Computed values

ScGaAl2N4 [No. 8], uniaxial [001] strain of -1% / AM05 / computed VBM–CBM gap 3.1 eV